Calculated properties

compound; space group; functional; result
ThTe2; Immm, No. 71; HSE06 with spin-orbit coupling; HSE06 energy gap without minus with spin-orbit interaction 0.00 eV
Bi2Sb2Te3; R-3m, No. 166; HSE06 with spin-orbit coupling; "HSE06 energy gap without minus with spin-orbit interaction 0.00 eV; energy gap Eg from HSE06 neglecting spin-orbit interaction 0.00 eV"